First-principles data

## Ti₂ZnN MAX phase, uniaxial strain ∥ [11̄00]: +1.2%
DFT (PBEsol) results
lowest optical phonon at the zone centre (negative if imaginary): 83.59 cm⁻¹

## tetragonal Hf₄PtPd (space group P4/mmm, #123), uniaxial strain ∥ [001]: +2.4%
DFT (PBEsol) results
lowest optical phonon at the zone centre (negative if imaginary): 61.86 cm⁻¹

## InGa2AlP2As2 (space group Cm)
DFT (PBEsol) results
lowest optical phonon at the zone centre (negative if imaginary): 51.58 cm⁻¹

## tetragonal CaY₂SbN (space group P4/mmm, #123)
PET-MAD-S 1.6 (machine-learned potential) results
lowest optical phonon at the zone centre (negative if imaginary): 109.4 cm⁻¹